DFT results

| compound | space group | system | method | scalar surface stress ½ Tr f (positive if tensile) [N/m] |
|---|---|---|---|---|
| inverse Heusler Fe₂CoGe | - | (110) surface plane, Fe₂CoGe-terminated, with Fe₂CoGe beneath | r2SCAN meta-GGA | 2.1 |
| NiAs-type CrSb | - | (0001) surface plane, terminated by half a layer of Cr, with Sb beneath | r2SCAN meta-GGA | 0.8 |
| low-temperature phase MnBi | P6₃/mmc | (0001) surface plane, terminated by half a layer of Bi, with Mn beneath | r2SCAN meta-GGA | 0.7 |
| rock salt PrO | - | (110) surface plane, PrO-terminated, with PrO beneath | r2SCAN meta-GGA | 1.4 |
| CuIn | P6/mmm | (0001) surface, ending in half a plane of In over Cu3In | r2SCAN meta-GGA | 2.0 |
| Ge2 Ni2 Pr1 | I4/mmm | (101) surface plane, terminated by half a layer of Pr, with Ni beneath | r2SCAN meta-GGA | 0.8 |
| red lead (Pb₃O₄) | - | (110) surface plane, Pb-terminated, with O beneath | r2SCAN meta-GGA | 0.1 |
| Ag2ZnI4 | Pmn21 | (110) surface, ending in Zn over I | r2SCAN+rVV10 | 0.2 |
| rock salt LaS | Fm3̄m | (110) surface plane, LaS-terminated, with LaS beneath | r2SCAN+rVV10 | 1.1 |
| Cl5 O2 U2 | Cmmm | (010) surface plane, terminated by half a layer of Cl, with 2 Cl beneath | r2SCAN meta-GGA | 0.0 |
| F4 In2 Mg1 | C2/c | (010) surface plane, terminated by 2 In, with 2 F and MgF₂ beneath | r2SCAN meta-GGA | 0.2 |
| FeB-type YPt | - | (100) surface plane, Pt-terminated, with Y beneath | r2SCAN meta-GGA | 1.1 |